First-principles data

- stepped H-covered Si(001)-(2×1) with SB steps of the nonrebonded type, reaction SnCl4(g) + H* → SnCl3* + HCl(g) (exchange with a surface group; the two bonds swap partners) at a surface Si atom at a step's edge, 4.73 nm² cell: transition-state theory on RPBE//r2SCAN+rVV10 (remark: not checked against measurements) log10 of the number of barrier crossings per second per free site from the gas at 1 Torr, 400 °C -16.4, log10 of the number of barrier crossings per second per free site from the gas at 1 Torr, 600 °C -12.0, log10 of the number of barrier crossings per second per free site from the gas at 1 Torr, 800 °C -9.3, log10 of the number of barrier crossings per second per free site from the gas at 1 Torr, 1000 °C -7.3